{"formula": "yttrium aluminum fluoride (YAlF6)", "sg": "Fm-3m, No. 225", "xc": "r²SCAN", "remark": "without LO-TO splitting", "top optical phonon [cm⁻¹]": 660}
{"formula": "erbium oxysulfide", "sg": "P-3m1, No. 164", "xc": "r²SCAN", "energy of formation [eV per atom]": -3.60}
{"formula": "scandium indium nitride (Sc2InN3)", "sg": "P2/m, No. 10", "xc": "PET-OMAD-S (machine-learned potential)", "remark": "without LO-TO splitting", "top optical phonon [cm⁻¹]": 619}
{"formula": "zirconium titanium nickel silicide (ZrTiNi4Si4)", "sg": "Cmmm, No. 65", "xc": "HISS", "volume [Å³ per atom]": 12.9}
{"formula": "MoN", "sg": "P63/mmc", "case": "-1.2% biaxial strain in the (11-20) plane", "xc": "MS-PBEl", "calculated band gap [eV]": 0.00, "experiment": "unstrained MoN (hexagonal, ordered, P63mc): band gap = 0 eV (a metal, no gap)"}
{"formula": "Rb2KPdCl2F4", "sg": "I4/m, No. 87", "xc": "PET-MAD-S 1.6 (machine-learned potential)", "remark": "doubtful: the cell and its end members may not have kept one structure", "energy of mixing from Rb2KPdF6 and Rb2KPdCl6 in the I4/m structure [meV/atom]": 37.89}
{"formula": "Sr-Ir compound Sr2Ir", "sg": "Fm-3m, No. 225", "xc": "BLYP", "volume [Å³ per atom]": 32.3}
{"formula": "Cu-Ni compound Cu3Ni", "sg": "Pm-3m, No. 221", "xc": "PBEsol", "remark": "without LO-TO splitting", "top optical phonon [cm⁻¹]": 278}
{"formula": "Zn-Rh-Cu compound Zn2RhCu", "sg": "P4mm, No. 99", "xc": "LDA", "density of states within about 0.2 eV of the Fermi level [states/eV per atom]": 0.435, "mean Fermi velocity [10⁵ m/s]": 5.182}
{"formula": "Mo-Rh-Ni compound Mo2RhNi", "sg": "P4/mmm, No. 123", "xc": "PET-OMAD-S (machine-learned potential)", "volume [Å³ per atom]": 13.5}
{"formula": "Mg-Hf-Pt-Zn compound MgHfPtZn", "sg": "F-43m, No. 216", "case": "under 15 GPa pressure", "xc": "SevenNet-l3i5 (machine-learned potential)", "lowest optical phonon at the zone centre (negative if imaginary) [cm⁻¹]": 88.92}
{"formula": "AgIn3As2Se2", "sg": "P-4m2, No. 115", "xc": "PET-OMAD-S (machine-learned potential)", "bulk modulus [GPa]": 52}